Computed values

Calculations on CoGe (No. 216) with PBEsol yield a density of states within about 0.2 eV of the Fermi level of 0.635 states/eV per atom, a mean Fermi velocity of 4.955 10⁵ m/s and an energy relative to the C2/m structure of 817.3 meV/atom.

With HSE06, we obtain for Ca2Ru2N3 (No. 12) a density of states within about 0.2 eV of the Fermi level of 0.369 states/eV per atom.

With LDA, we obtain for VS2 (P42/mnm) (+1.12% shear strain between [001] and [110]) a density of states within about 0.2 eV of the Fermi level of 0.869 states/eV per atom.

Calculations on Ti4ZrFe5 (No. 123) (at 6 GPa) with PBEsol yield a density of states within about 0.2 eV of the Fermi level of 0.408 states/eV per atom, a shear modulus (Hill average) of 93.83 GPa, a Young's modulus (Hill average) of 247.1 GPa, an elastic constant C11 of 411.8 GPa, an elastic constant C12 of 121.0 GPa and an elastic constant C13 of 137.3 GPa.

Calculations on Hf2NbS5Te (No. 8) (-0.5% uniaxial strain along [100]) with rev-vdW-DF2 yield a density of states within about 0.2 eV of the Fermi level of 0.400 states/eV per atom, an energy relative to the unstrained cell of 0.233 meV/atom and a uniaxial stress, positive in tension of -0.606 GPa.

Calculations on CaRhFeAsP (No. 44) (+2.25% shear strain between [010] and [001]) with LDA (remark: doubtful: it relaxed to a cell whose proportions differ from the given one's by over 8%) yield a density of states within about 0.2 eV of the Fermi level of 0.475 states/eV per atom, an energy relative to the unstrained cell of 1.610 meV/atom and a shear stress of 1.503 GPa.

With LDA, we obtain for Ta5Rh (No. 65) (+3% uniaxial strain along [100]) (remark: doubtful: the average over energy may be far from the value at the Fermi level itself, and can even change the other way) a density of states within about 0.2 eV of the Fermi level of 0.712 states/eV per atom.

Calculations on YAu2Sn2 (P4/nmm) with r²SCAN yield a density of states within about 0.2 eV of the Fermi level of 0.294 states/eV per atom.

Calculations on CoTe (P4/nmm) with r2SCAN-L yield a density of states within about 0.2 eV of the Fermi level of 1.026 states/eV per atom and a mean Fermi velocity of 2.753 10⁵ m/s.

Calculations on TaPdTe4 (No. 8) (+1% biaxial strain in the (100) plane) with HSE06 yield a density of states within about 0.2 eV of the Fermi level of 0.419 states/eV per atom.

With rev-vdW-DF2, we obtain for Ta2SiSeTe (No. 156) a density of states within about 0.2 eV of the Fermi level of 0.268 states/eV per atom, a shear modulus (Hill average) of 32.27 GPa, a Young's modulus (Hill average) of 80.64 GPa, an elastic constant C11 of 144.3 GPa, an elastic constant C12 of 34.65 GPa and an elastic constant C13 of 23.62 GPa.

Calculations on Re4Fe2CoNi3 (No. 99) with r²SCAN yield a density of states within about 0.2 eV of the Fermi level of 0.758 states/eV per atom, a spin polarisation near the Fermi level of 4.47 % and a largest spin moment on one atom of 2.667 μB.

Calculations on TaZr2C (No. 65) (on the lattice of TaTi2C) with vdW-DF-C09 yield a density of states within about 0.2 eV of the Fermi level of 0.542 states/eV per atom and a mean Fermi velocity of 4.487 10⁵ m/s.

With rev-vdW-DF2, we obtain for CuAlOSe (No. 129) (at 2 GPa) a density of states within about 0.2 eV of the Fermi level of 0.247 states/eV per atom.

Calculations on CoZnAl2 (No. 63) with r²SCAN yield a density of states within about 0.2 eV of the Fermi level of 0.310 states/eV per atom, a spin polarisation near the Fermi level of 7.24 %, a shear modulus (Hill average) of 66.40 GPa, a Young's modulus (Hill average) of 167.6 GPa, a largest spin moment on one atom of 0.565 μB and a Poisson's ratio (Hill average) of 0.262.

With PBEsol, we obtain for Lu2C (No. 164) a density of states within about 0.2 eV of the Fermi level of 0.765 states/eV per atom, a mean Fermi velocity of 2.346 10⁵ m/s, an elastic constant C11 of 169.4 GPa, an elastic constant C12 of 52.57 GPa, an elastic constant C13 of 14.74 GPa and an elastic constant C33 of 134.4 GPa.

Calculations on IrAl2 (Fm-3m) (-2% uniaxial strain along [111]) with PBEsol yield a density of states within about 0.2 eV of the Fermi level of 0.421 states/eV per atom, a mean Fermi velocity of 8.403 10⁵ m/s, an energy relative to the unstrained cell of 3.008 meV/atom and a uniaxial stress, positive in tension of -2.756 GPa.

Calculations on Ta2GaC MAX phase (+2.25% uniaxial strain along [1-100]) with PBEsol yield a density of states within about 0.2 eV of the Fermi level of 0.396 states/eV per atom, an energy relative to the unstrained cell of 5.469 meV/atom and a uniaxial stress, positive in tension of 5.586 GPa.

Calculations on 1T-SiTe2 (No. 164) (-1.5% uniaxial strain along [11-20]) with LDA yield a density of states within about 0.2 eV of the Fermi level of 0.465 states/eV per atom and a mean Fermi velocity of 5.354 10⁵ m/s.

With r²SCAN, we obtain for Nb2TiGeC4 (No. 156) (on the lattice of Nb2TiSiC4) a density of states within about 0.2 eV of the Fermi level of 0.442 states/eV per atom, a shear modulus (Hill average) of 57.82 GPa, a Young's modulus (Hill average) of 159.0 GPa, an elastic constant C11 of 310.1 GPa, an elastic constant C12 of 149.1 GPa and an elastic constant C13 of 187.1 GPa.

With mTASK, we obtain for ScNbRuIn (No. 99) a density of states within about 0.2 eV of the Fermi level of 0.687 states/eV per atom and a mean Fermi velocity of 2.666 10⁵ m/s.

Calculations on TiTaO4 (No. 119) (-0.8% biaxial strain in the (001) plane) with r²SCAN yield a density of states within about 0.2 eV of the Fermi level of 0.408 states/eV per atom, a spin polarisation near the Fermi level of 84.14 %, a largest spin moment on one atom of 0.686 μB, an energy relative to the unstrained cell of 1.773 meV/atom and a mean in-plane stress, positive in tension of -2.484 GPa.

With BLYP, we obtain for InMn2Rh3 (P4/mmm) (+1.6% uniaxial strain along [001], other dimensions held) a density of states within about 0.2 eV of the Fermi level of 0.655 states/eV per atom, a spin polarisation near the Fermi level of 69.88 % and a largest spin moment on one atom of 3.434 μB.

With HSE06, we obtain for Hf2TaS5Te (No. 156) a density of states within about 0.2 eV of the Fermi level of 0.251 states/eV per atom.